Calculated properties

| Compound | Symmetry | Case | Theory | Remark | Result |
|---|---|---|---|---|---|
| α-quartz SiO2 | P3221 | Al on Si's site next to S on O's site, charge +2, C1 symmetry | PBEsol at r²SCAN's lattice | - | mean distance from Al to 2 O neighbours (for the defect's Al) 1.695 Å |
| bare RuO2(110) | - | ordered monolayer of the amine C8H19N (R-NH2 → RNH2*, R = octyl), 5.1 molecules per nm², 2 per cell | optB88-vdW on rev-vdW-DF2 geometries | this kind of calculation missed its lab check; r2SCAN+rVV10's magnetism here may be an artefact; such changes were mostly too negative; noisy by about 0.05 eV; without spin, though the layer may be magnetic | change in work function on coating -2.81 eV |
| fluorite CaF2 | - | nearest-neighbor Li_Ca–V_Ca pair, in the lowest form on its migration path | r²SCAN | the pair may not be bound; not checked against measurements | lowest principal value of the elastic dipole (positive if it expands the crystal) (charge -3, Fermi level at the valence band top) 12.3 eV; middle principal value of the elastic dipole (positive if it expands the crystal) (charge -3, Fermi level at the valence band top) 12.3 eV; highest principal value of the elastic dipole (positive if it expands the crystal) (charge -3, Fermi level at the valence band top) 12.7 eV |
| CaTiO3-based perovskite alloy with 2 Na on the Ca sublattice and 2 Ta on the Ti sublattice per 8 formula units | - | one quasi-random cell, stress-free, space group P1, pseudocubic axes a ≤ b ≤ c | r²SCAN+rVV10 | not checked against measurements; the perovskite cell's tilts and polarity may come from its cation order; includes local shifts around the defects | mean polar displacement of Ti along a 0.016 Å; mean polar displacement of Ti along b 0.012 Å; mean polar displacement of Ti along c 0.099 Å |
| gas-phase oxidative addition Cu(hfac) + HCl → CuH(hfac)Cl | - | hfac: hexafluoroacetylacetonate | PBE0-D3(BJ) on a saddle from the learned potential OrbMol-v2 | not checked against measurements; DFT didn't confirm this saddle | transition-state electronic energy relative to the separated reactants (triplet path) 230.6 kJ/mol |
| CH2OH on Ru(0001) precovered with C8H12 (1,5-cyclooctadiene) at 1.3 per nm² | - | 1.59 nm² cell, cod: 1,5-cyclooctadiene | r²SCAN+rVV10//rev-vdW-DF2 | the same calculation in rev-vdW-DF2 missed its lab check on clean surfaces; the clean surface's cell may differ in width | change in adsorption energy from the clean surface (positive if weaker) 0.15 eV |
| bare Si(100)-p(2×2) with buckled dimers | - | reaction AlMe2Cl → AlMeCl* + Me* (dissociative adsorption), 1.18 nm² cell | r²SCAN+rVV10 | its k-points omit Γ, so the gap may be too wide | highest occupied level of the slab (before the step, relative to vacuum) -5.35 eV; lowest unoccupied level of the slab (before the step, relative to vacuum) -4.90 eV |
| an extra C atom in amorphous Ta50C25N25 | - | mean over cells, without zero-point energy | RPBE on rescaled r²SCAN geometries | not checked against measurements; a most stable site has a host atom moved to another place, and a lower one may have been missed; a learned potential made the glass | solution energy at the most stable site (per atom, from diamond) -0.28 eV |
| the aqueous cleavage of the Ge-Si bond of GeH2F-SiH3 (a cluster model of SiGe) by HF | - | 3 further explicit waters, etchant at 1 mol/L, direct path with no adduct | PBE0-D3(BJ)/SMD//B3LYP-D4 | this method missed its lab check; ωB97M-V's barriers for Ge and SiGe are far above those from measured etch rates | Gibbs energy barrier at 25 °C (largest rise from the reactants or any minimum reached first) 157.1 kJ/mol; log10 of the Eyring rate per bond in s⁻¹ (25 °C, 1 mol/L of etchant) -14.7 |
| one Mg adatom at the A step of Re(0001), the step with a square microfacet | - | - | transition-state theory on RPBE with r²SCAN+rVV10's prefactor | the same calculation in r2SCAN+rVV10 missed its lab check on barriers | rate per path of descending the step by a hop (25 °C) 840000 s⁻¹; rate per path of descending the step by a hop (100 °C) 1.8e+07 s⁻¹; rate per path of descending the step by a hop (250 °C) 5.6e+08 s⁻¹; rate per path of descending the step by a hop (400 °C) 3.9e+09 s⁻¹ |
| C | Fd-3m | Co_C, charge -2, 3 unpaired electrons, no free-carrier scattering, 1e20 defects/cm³, 300 K, relaxation-time approximation | PBEsol (partly with r²SCAN force constants) + T-matrix and Boltzmann transport | the same calculation in r2SCAN missed its lab check on dopants that give free carriers; leaves out scattering by the defect's spin or reorientation; from a small supercell, whose images affect the defect strongly | phonon frequency (below which 50% of the heat is carried) 5.8 THz; phonon mean free path (below which 50% of the heat is carried) 600 nm |
| homogeneous gas-phase protolytic reaction between PtF6 and HBr producing PtBrF5 and HF | - | - | ωB97M-V//ωB97X-D3(BJ) | - | Eckart tunneling factor at the highest transition state (100 °C) 1; Eckart tunneling factor at the highest transition state (200 °C) 1; Eckart tunneling factor at the highest transition state (300 °C) 1; Eckart tunneling factor at the highest transition state (400 °C) 1 |
| reaction Ir(CH2CH)(C2H4)(acac)* → Ir(CH2CH)(acac)* + C2H4* on Ir(100) | - | acac: acetylacetonate | rev-vdW-DF2 | this method missed its lab check; DFT didn't follow the whole path | activation barrier from the adsorbed reactant 0.57 eV |
| HfZrO4 | Pc | nearest-neighbor Al_Zr–H_i pair, polar orthorhombic phase, Hf and Zr in alternate (001) planes, charge +1, spin 1/2, about C1 symmetry, nucleus: Zr with 7 O at 2.04 to 2.25 Å, 2.04 Å from the atom with the most spin | HSE | a lower, rearranged state exists | quadrupole coupling eQVzz/h of ⁹¹Zr 32.3 MHz; field-gradient asymmetry η 0.12; net spin on the atom (in its Voronoi cell) -0.019 electrons; net s spin on the atom (in its PAW sphere) -0.004 electrons; net p spin on the atom (in its PAW sphere) -0.001 electrons; net d spin on the atom (in its PAW sphere) -0.014 electrons |
| low-density a-InGaZnO4 (ρ = 5.24 g/cm³) | - | O atom (neighbours Zn at 2.12 Å (which has 4 O), In at 2.12 Å (5 O), In at 2.16 Å (3 O), Zn at 2.27 Å (4 O); 2.98 Å from the defect) at an O vacancy holding one H (charge 0; as H on metal; the missing O was bonded to 1 In, 1 Ga and 1 Zn; nearest metals In at 1.5 Å, Ga at 1.8 Å, Zn at 2.2 Å, Zn at 3.4 Å and Zn at 3.5 Å) | r²SCAN | a learned potential made the glass; this form is never the stable one in HSE06 | net s spin on the atom (in its PAW sphere) 0.006 electrons; net p spin on the atom (in its PAW sphere) 0.037 electrons |
| pre-reaction complex of the gas-phase ligand exchange TiHCl3 + BH3 → TiH2Cl2 + BH2Cl | - | singlet | r²SCAN-D4//ωB97X-D3(BJ) | not checked against measurements | enthalpy at 298 K relative to the separated reactants -204.5 kJ/mol |
| S_O substitutional defect near the interface of amorphous HfO2 on 1L MoS2 | - | 5.5 Å into the amorphous HfO2 from interface 2, at a site bonded to 3 Hf, Fermi level at the VBM of monolayer MoS2, against orthorhombic S8 and O2 molecules | HSE06+D3(BJ) | one site in one model; not checked against measurements | formation energy (charge +3) -0.04 eV; formation energy (charge +1) 3.12 eV; formation energy (charge 0) 4.27 eV |
| hexagonal BN | - | nearest-neighbor O_N–O_N pair, at the measured lattice, charge -1, spin 1/2, about C1 symmetry | PBEsol on HSE06 geometries | - | net spin on all the B atoms 0.82 electrons; net spin on all the N atoms 0.09 electrons; net spin on all the O atoms 0.08 electrons |
| MnCl2 surface with (10-14) orientation | - | reaction MnI2* → Mn vacancy + MnI2(g) at a top Mn atom (originally bonded to 5 Cl), 1.58 nm² cell | r²SCAN+rVV10 | not checked against measurements | desorption energy of the etch product 2.74 eV |
| N on Si's site near the interface of SiO2 on Si(001) (model 2) | - | 8.3 Å into the Si from interface 1 | HSE | one site in one model; shallow levels aren't counted | stable charge with the Fermi level at the VBM of Si 1 e; stable charge with the Fermi level at the CBM of Si -1 e |
| monoclinic HfO2(001) after fluorination, with 7.6 F atoms/nm² in bridge sites | - | Br atom (bonded to Hf of the surface) of reacted HBr (split into Br (on Hf) and H (on O)), coverage 0.95 per nm² | HSE06 ΔSCF on r²SCAN+rVV10 geometries | not checked against measurements; one of several forms of this termination; the surface is metastable, as it has a lower form; other products may be lower | core-level Br 3d5/2 binding-energy shift (relative to Br bonded to H in gaseous HBr) -3.42 eV |
| hexagonal GaN | - | nearest-neighbor As_N–P_N pair, charge +1, spin 1/2, about C1 symmetry | HSE | - | net spin on all the As atoms 0.30 electrons; net spin on all the Ga atoms 0.20 electrons; net spin on all the N atoms 0.25 electrons; net spin on all the P atoms 0.25 electrons |
| alpha-quartz GeO2 | - | nearest-neighbor Al_Ge–N_O pair, charge 0, spin 1, about C1 symmetry | DD-PBE0 on HSE06 geometries | such values missed their lab check; not corrected for spin contamination; values under 150 MHz may be the supercell's | zero-field splitting D (spin-spin part only) 52955 MHz; size of the zero-field splitting E (spin-spin part only) 118 MHz |
| monoclinic ZrO2 | - | nearest-neighbor La_Zr–N_O pair, charge +3, spin 1/2, on the O site with 3 Zr at a mean 2.09 Å, about C1 symmetry, nucleus: Zr with 7 O at 2.02 to 2.30 Å and 1 N at 2.58 Å, 2.58 Å from the atom with the most spin | DD-PBE0 on HSE06 geometries | the isotropic part is numerically unsure by about 3 MHz; the isotropic part lacks core polarization | isotropic ⁹¹Zr hyperfine coupling a -11.9 MHz |
| an As vacancy near the interface of pseudomorphic Al0.25Ga0.75As on GaAs(001) | - | 5.0 Å into the Al0.25Ga0.75As from interface 1, at a site bonded to 1 Al + 3 Ga | HSE | one site in one model; includes a wider rearrangement of the stack; this method missed its lab check | effective correlation energy U (charge +1) 1.04 eV; effective correlation energy U (charge 0) -0.09 eV |
| rutile SnO2 | P42/mnm | Ca_Sn, charge -1, spin 1/2, about Cs symmetry, nucleus: O with 3 Sn at 2.07 to 2.10 Å, 2.84 Å from the atom with the most spin, mean of 2 alike | r²SCAN on HSE06 geometries | in a test radical the isotropic part was over 25% off the all-electron value | isotropic ¹⁷O hyperfine coupling a -3.59 MHz; axial ¹⁷O hyperfine coupling b (A∥ = a + 2b) -6.13 MHz |
| aqueous equilibrium [Ba(C2H5O7P2)(H2O)6]⁻ ⇌ [Ba(C2H4O7P2)(H2O)4]²⁻ + 2 H2O + H⁺ | - | ligand, in any protonation state: 1-hydroxyethane-1,1-diphosphonate | ωB97M-V/SMD//B3LYP-D4 with 12 explicit outer waters | this method missed its lab check; the method's mean absolute error on like measurements is 1.6 log units | pKa at 25 °C 6.0; standard Gibbs energy of reaction at 25 °C 34.3 kJ/mol |
| the third transition state in the aqueous cleavage of the Si-N bond of Si(NH2)2(OH)-NHSiH3 (a cluster model of silicon nitride) by acid hydrolysis with H3O⁺ | - | 6 further explicit waters, etchant at 1 mol/L, associative path; at this point: 2 H transfers | ωB97M-V/SMD//B3LYP-D4 | - | Si-N Wiberg bond order (bond to the leaving group) 0.76; intrinsic atomic orbital charge on the central Si 1.77 e; intrinsic atomic orbital charge on the leaving N -1.18 e |
| β-ZrF4 (-111) surface | - | ligand transfer F* + GaCl3 → Cl* + GaFCl2, which hands Cl to a top Zr atom (originally bonded to 6 F), 1.80 nm² cell | rev-vdW-DF2//r²SCAN+rVV10 | not checked against measurements | adsorption energy before reaction (negative if bound) -0.79 eV; reaction energy (from the separated reactants to the separated products) 0.63 eV; reaction energy (from the separated reactants to the adsorbed products, before desorption) -0.25 eV; desorption energy of the gaseous product 0.88 eV |
| Zn-on-Si substitutional defect near the amorphous SiO2/amorphous InGaZnO4 heterointerface | - | 0.8 Å into the amorphous SiO2 from interface 2, at a site bonded to 4 O | HISS | one site in one model; shallow levels aren't counted; includes a wider rearrangement of the stack | stable charge with the Fermi level at the VBM of amorphous InGaZnO4 0.00 e; stable charge with the Fermi level at the CBM of amorphous InGaZnO4 -2 e |
| adsorbed Mo(CH2CHCHCH2)(CH2CHCCH2) on Mo(110) with preadsorbed O at 8.0 atoms/nm² | - | 1.12 nm² cell | rev-vdW-DF2 | the layer rearranges into a higher form than its reference, and a lower one may exist | net Bader charge on the adsorbate -0.97 e; work function change on adsorption -1.10 eV; highest harmonic wavenumber of the adsorbate 3125 cm-1 |
| Si3H8* dissociation to SiH3SiH2* and SiH3* on the Si-terminated CoSi2(111) surface at a precoverage of 9.0 Cl nm⁻² | - | 1.12 nm² cell | rev-vdW-DF2 | this method missed its lab check on clean surfaces' barriers; the surface itself rearranges; may include a further rebuilding of the surface; only an estimate, as no saddle converged | activation barrier from the adsorbed reactant 2.72 eV; energy of the transition state relative to the gas-phase reactant 2.35 eV |